Calculated properties

| Formula | Space group | Functional | Result |
|---|---|---|---|
| olivine cobalt(II) orthosilicate | - | r²SCAN+U | average vibrational frequency of the cobalt atoms 204 cm^-1; average vibrational frequency of the silicon atoms 576 cm^-1; average vibrational frequency of the oxygen atoms 486 cm^-1 |
| F6 Mn1 Zn1 | R-3, No. 148 | r²SCAN+U | average vibrational frequency of the zinc atoms 185 cm^-1; average vibrational frequency of the manganese atoms 387 cm^-1; average vibrational frequency of the fluorine atoms 325 cm^-1 |